{"formula": "amorphous In-Zn oxide (In:Zn = 1:2)", "case": "24 In atoms, defect-free, quenched sample 3", "xc": "r²SCAN", "remark": "not checked against measurements; a learned potential made the glass", "width (standard deviation) of the distribution of initial-state 1s shifts over indium atoms [eV]": 0.25, "minimum initial-state In 1s binding energy shift relative to the mean [eV]": -0.56, "maximum ΔEB(In 1s) (initial-state, relative to the atoms' mean) [eV]": 0.42}